Simulation summary

Compound, System, Method, Remark, Isotropic ¹⁷O hyperfine coupling [MHz], Principal ¹⁷O hyperfine value (smallest in size) [MHz], Principal ¹⁷O hyperfine value (middle in size) [MHz], Principal ¹⁷O hyperfine value (largest in size) [MHz]
a-InGaZnO₄, "O atom (neighbours Ga at 1.81 Å (which has 4 O), In at 2.17 Å (5 O), In at 2.21 Å (6 O); 3.6 Å from the defect) at an O vacancy holding one H (charge 0; as H on metal; the missing O was bonded to 2 In, 1 Ga and 1 Zn; nearest metals In at 1.9 Å, In at 2.1 Å, Zn at 2.2 Å, Ga at 3.3 Å and Ga at 3.4 Å)", r2SCAN, not checked against measurements; a learned potential made the glass; it may ionize in a larger cell; this form is never the stable one in HSE06, -61.2, -50.4, -50.6, -82.7
a-InGaO (In:Ga = 1:1), "O atom (neighbours Ga at 1.83 Å (which has 3 O), In at 2.35 Å (7 O), In at 2.38 Å (7 O), In at 2.45 Å (6 O); 2.94 Å from the defect) at an O vacancy (charge +1; the missing O was bonded to 1 In and 2 Ga; nearest metals Ga at 1.7 Å, Ga at 1.8 Å, In at 2.5 Å, In at 3.5 Å and In at 3.8 Å)", r2SCAN, not checked against measurements; a learned potential made the glass; this form is never the stable one in HSE06, -40.1, -17.7, -17.8, -84.8
amorphous In-Ga-Zn-O (In:Ga:Zn = 5:1:6), "O atom (neighbours Zn at 1.87 Å (which has 3 O), In at 2.11 Å (6 O), In at 2.17 Å (6 O); 3.08 Å from the defect) at an O vacancy (charge +1; the missing O was bonded to 1 In, 1 Ga and 1 Zn; nearest metals Zn at 1.7 Å, Ga at 1.9 Å, In at 2.7 Å, Zn at 3.3 Å and Zn at 3.3 Å)", HSE06 on r2SCAN geometries, not checked against measurements; a learned potential made the glass; it may ionize in a larger cell; this form is never the stable one in HSE06, -41.7, -31.8, -32.1, -61.1
amorphous Ga-Zn oxide (Ga:Zn = 1:2), "O atom (neighbours Zn at 1.90 Å (which has 4 O), Zn at 1.92 Å (4 O), Zn at 1.95 Å (3 O), Zn at 2.07 Å (4 O); 3.65 Å from the defect) at an O vacancy holding one H (charge 0; as H on metal; the missing O was bonded to 1 Ga and 3 Zn; nearest metals Ga at 1.8 Å, Zn at 2.1 Å, Zn at 2.2 Å, Zn at 3.0 Å and Ga at 3.3 Å)", r2SCAN, not checked against measurements; a learned potential made the glass; this form is never the stable one in HSE06, -39.5, -30.9, -31.2, -56.3